rev-vdW-DF2 run on AlSbSe (P21/m, no. 11) finished: cell volume per atom = 29 Å³ per atom